Simulation summary

We ran HISS on Ta_{Ni} in nickel carbide [R-3c] (1 out of 24) and found that its DOS within ~0.4 eV of EF is 0.287 states/eV per atom. We ran DFT (PBEsol) on V_{Hf}^× in Co2HfSc [P4/mmm] (32-atom supercell) and found that its DOS within ~0.4 eV of EF is 0.624 states/eV per atom, its spin polarisation near the Fermi level is 13.98 %, its total spin moment per cell is 5.117 Bohr magnetons and its maximum site-projected spin moment is 0.532 Bohr magnetons. When a (100) slab of NO5Sc5 [C2/m] (slab thickness = 9.4 Å) is calculated with hybrid DFT (HSE06) (remark: doubtful: it includes the strain energy of another functional's geometry), the surface energy γ is 2.5 J m-2. When Br_{O} (site 3 of 3) in Ba2LaO6Ru [P-1] (1 out of 18) is calculated with hybrid DFT (HSE06) (remark: not the ground state), the substitution energy E_sub is 2.6 eV. We ran DFT (r2SCAN) on Al_{Au}^× (12-fold site) in Ag3AlAu4 [P4/mmm] (32 atoms per supercell, pure elements as reference) and found that its formation energy E_f is -0.1 eV. When N_{i}^× in CuHf3Zn8 [Cm] (36 atoms per supercell, pure elements as reference) is calculated with hybrid DFT (HSE06) (remark: doubtful: it includes the strain energy of another functional's geometry), the formation energy E_f is -0.6 eV. We ran DFT (r2SCAN) on V_{Zn}^× in F6SrZn2 [P-31m] (27-atom supercell) and found that its total spin moment per cell is 2 Bohr magnetons and its maximum site-projected spin moment is 0.195 Bohr magnetons. We ran DFT (PBEsol) on Au2SbSn [R-3m] and found that its Debye temperature ΘD from the average sound velocity is 142.9 K. We ran v2-sregTM on the (100) surface of Zr4Ag3 [I4/mmm] (8.4 Å film) and found that its DOS within ~0.2 eV of EF is 1.093 states/eV per atom. When Pt_{Ta} (site 2 of 2) in tantalum triselenide [P21/m] (1 out of 8) is calculated with r2SCAN+rVV10 (remark: doubtful: the result may have an error that comes from the set-up or the analysis), the average distance from the dopant site to its 8 nearest neighbors is 2.739 angstrom. When Al substituting for In in SrIr2In2 [I4/mmm] (1 in 10) is calculated with PET-OMat-S (machine-learned potential), the substitution energy E_sub is -0.7 eV. When a (010) slab of fergusonite lutetium niobate [C2/c] (slab thickness = 16.2 Å) is calculated with hybrid DFT (HSE06), the electron affinity (EA) is 3.3 eV. When Rb2NiBr4Cl2 [I4/mmm] is calculated with MACE-MPA-0 (machine-learned potential), the formation energy from the elements is -1.2 eV atom⁻¹. We ran DFT (r2SCAN) on a (100) slab of Ge2NiTi [P4/nmm] (slab thickness = 7.4 Å) and found that its DOS within ~0.2 eV of EF is 0.776 states/eV per atom. We ran DFT (r2SCAN) on a (110) slab of CHfN2Nb2 [I4mm] (slab thickness = 4.4 Å) and found that its surface energy γ is 1.5 J m-2. We ran HISS on H_{O} (5-fold site) in lanthanum vanadite [Pnma] (1 out of 24) (remark: not the ground state) and found that its total spin moment per cell is 17 Bohr magnetons and its maximum site-projected spin moment is 2.116 Bohr magnetons. When Cd_{In} (next to 2 Ga and 10 In) in GaIn6 [C2/m] (1 out of 24) is calculated with hybrid DFT (HSE06), the substitution energy E_sub is 0.1 eV. We ran optB88-vdW on La3O6Y [P-6m2] and found that its computed largest gap near EF is 1.556 eV and its computed highest occupied to lowest unoccupied eigenvalue gap is 1.556 eV. We ran DFT (PBEsol) on Ag2Au3In [P2/m] and found that its mean atomic volume is 18 Å3/atom. When a neutral O vacancy in Ca3RhFeO6 [R-3c] (44-atom cell) is calculated with hybrid DFT (HSE06), the computed largest gap near EF is 2.148 eV, the computed highest occupied to lowest unoccupied eigenvalue gap is 2.148 eV, the total spin moment per cell is 20 Bohr magnetons and the maximum site-projected spin moment is 4.082 Bohr magnetons. We ran DFT (PBEsol) on SrAl2S4 [I422] and found that its C44 is 25.24 GPa, its Poisson's ratio νH in the Hill approximation is 0.241, its longitudinal sound speed in the polycrystalline material is 5.105 km s⁻¹, its shear sound speed (polycrystalline) is 2.982 km s⁻¹ and its Debye temperature ΘD from the average sound velocity is 347.4 K. We ran DFT (r2SCAN) on Ga_{Pt}^× in GaMg2O6Pt [R3] (40 atoms per supercell, pure elements as reference) and found that its formation energy E_f is -1.8 eV. We ran PET-MAD-S 1.6 (machine-learned potential) on V_{Hf}^× (site 2 of 3) in ordered Hf2.5Ti0.5CN2 [P-3m1] (36 atoms per supercell, pure elements as reference) and found that its formation energy E_f is 2.0 eV. We ran DFT (PBEsol) on Ni2Ga2Al [P-3m1] and found that its DOS within ~0.2 eV of EF is 0.267 states/eV per atom.